First-principles data

Within HSE06 on r²SCAN geometries, a Ga atom (bonded to 5 O at 1.90 to 1.96 Å) (the lower in coupling of 2 such) in non-crystalline Ga-Zn oxide of metal composition Ga:Zn = 5:1 (defect-free quenched configuration #4) (remark: such values missed their lab check; a learned potential made the glass) is found to have a ⁷¹Ga quadrupole coupling C_Q (eQV_zz/h) of 5.4 MHz. Within HSE06 on r²SCAN geometries, a Ga atom (bonded to 4 O; 3.15 Å from the defect) at interstitial H (charge +1; as a hydroxyl; nearest metals Ga at 2.4 Å, Ga at 2.5 Å, Ga at 2.6 Å, In at 2.8 Å and Ga at 2.8 Å) in non-crystalline In-Ga oxide of metal composition In:Ga = 1:5 (remark: such values missed their lab check; a learned potential made the glass) is found to have a ⁷¹Ga quadrupole coupling C_Q (eQV_zz/h) of -20.5 MHz.